First-principles data

bare TiN(100) slab, reaction Ru(chd)(CO)3 → C9H7O3Ru* + H* (by C-H scission, on the surface's metal atoms; Ru(chd)(CO)3 = tricarbonyl(1,3-cyclohexadiene)ruthenium) at a full inhibitor layer of acetylacetone (enol) (bound by Hacac → C5H7O2* + ½ H2; 3.4 per nm²), lateral cell area: 1.78 nm² by rev-vdW-DF2//r²SCAN+rVV10 (remark: not checked against measurements; from a constrained structure, not a true saddle) => ΔE‡ relative to the separated reactants 4.82 eV, ΔE‡ shift of the TS level by the inhibitor (inhibited − uninhibited, best site on each) 4.67 eV
bare (110) face of tungsten, reaction Ru(EtCp)2 → Ru(EtCp)* + EtCp* (Ru(EtCp)2 = bis(ethylcyclopentadienyl)ruthenium) at a full inhibitor layer of butanethiol (bound by BuSH → C4H9* + S* + ½ H2; 2.7 per nm²), lateral cell area: 1.48 nm² by optB88-vdW//r²SCAN+rVV10 (remark: not checked against measurements; a structure isn't fully relaxed; from a constrained structure, not a true saddle; the inhibitors move aside, over an unknown barrier) => ΔE‡ relative to the separated reactants 3.19 eV, activation energy E_a referenced to the adsorbed state 4.31 eV, ΔE‡ shift of the TS level by the inhibitor (inhibited − uninhibited, best site on each) 5.95 eV
OH-terminated amorphous SiO2 (4.1 OH nm⁻²), reaction [C6H4N3]* + Mo(CO)6 → [C6H4N3]Mo(CO)5* + CO at a full inhibitor layer of benzotriazole (bound by benzotriazole + OH* → C6H4N3* + H2O; 2.1 per nm²), lateral cell area: 1.45 nm² by ωB97M-V//r²SCAN+rVV10 (remark: not checked against measurements; an unconfirmed saddle; one patch of a glass that a learned potential made; the slab has a lower form) => ΔE‡ relative to the separated reactants 0.78 eV, activation energy E_a referenced to the adsorbed state 1.56 eV
amorphous Si3N4 surface with 4.3 NH2 nm⁻² and 4.3 NH nm⁻², reaction N-[C2H6ClSi]* + HfCl4 → N-HfCl3* + [C2H6ClSi]Cl at a full inhibitor layer of dichlorodimethylsilane (bound by SiMe2Cl2 + H* → SiC2H6Cl* + HCl; 2.6 per nm²), less one molecule per cell,, lateral cell area: 1.16 nm² by HSE06-D3(BJ)//r²SCAN+rVV10 (remark: not checked against measurements; an unconfirmed saddle; its edge-sharing tetrahedra may be unusually reactive; one patch of a glass that a learned potential made; the slab has a lower form) => ΔE‡ relative to the separated reactants 1.57 eV, activation energy E_a referenced to the adsorbed state 3.50 eV
OH-terminated amorphous Al2O3 (7.2 OH nm⁻²), reaction O-H* + MoOCl4 → O-MoOCl3* + HCl at a full inhibitor layer of (dimethylamino)trimethylsilane (bound by SiMe3(NMe2) + H* → SiC3H9* + C2H7N; 2.7 per nm²), lateral cell area: 1.11 nm² by rev-vdW-DF2//r²SCAN+rVV10 (remark: not checked against measurements; one patch of a glass that a learned potential made; the slab has a lower form) => ΔE‡ relative to the separated reactants 0.77 eV, activation energy E_a referenced to the adsorbed state 1.39 eV, ΔE‡ shift of the TS level by the inhibitor (inhibited − uninhibited, best site on each) 1.76 eV, energy change of reaction from isolated reactants to adsorbed products 0.59 eV, overall reaction energy, separated reactants to separated products 0.53 eV
bare (110) face of molybdenum, reaction [C4H9S]* + MoO2(acac)2 → acac* + [C4H9S]MoO2(acac) (MoO2(acac)2 = bis(acetylacetonato)dioxomolybdenum) at a full inhibitor layer of butanethiol (bound by BuSH → C4H9S* + ½ H2; 5.9 per nm²), lateral cell area: 1.54 nm² by rev-vdW-DF2//r²SCAN+rVV10 (remark: not checked against measurements; a structure isn't fully relaxed; from a constrained structure, not a true saddle; its electronic state is in doubt) => ΔE‡ relative to the separated reactants 6.51 eV, activation energy E_a referenced to the adsorbed state 7.19 eV
amorphous HfO2 with 6.7 OH per nm², reaction [C5H9O2]* + HfCp(NMe2)3 → NMe2* + [C5H9O2]Hf(C5H5)(NMe2)2* (HfCp(NMe2)3 = (cyclopentadienyl)tris(dimethylamido)hafnium) at a full inhibitor layer of pivalic acid (bound by tBuCOOH + OH* → C5H9O2* + H2O; 3.3 per nm²), 1.19 nm² cell by HSE06-D3(BJ)//r²SCAN+rVV10 (remark: not checked against measurements; from a constrained structure, not a true saddle; one patch of a glass that a learned potential made) => ΔE‡ relative to the separated reactants 2.24 eV, activation energy E_a referenced to the adsorbed state 2.93 eV
bare (0001) face of ruthenium, reaction [C4H10O3P]H* + RuCp2 → [C4H10O3P]Ru(C5H5)* + CpH (RuCp2 = bis(cyclopentadienyl)ruthenium) at a full inhibitor layer of butylphosphonic acid (bound by BuPO3H2 → PC4H10O3* + ½ H2; 5.7 per nm²), less one molecule per cell,, lateral cell area: 1.57 nm² by rev-vdW-DF2//r²SCAN+rVV10 (remark: not checked against measurements; from a constrained structure, not a true saddle; the reference layer relaxed to a lower form) => ΔE‡ relative to the separated reactants 3.18 eV, activation energy E_a referenced to the adsorbed state 3.62 eV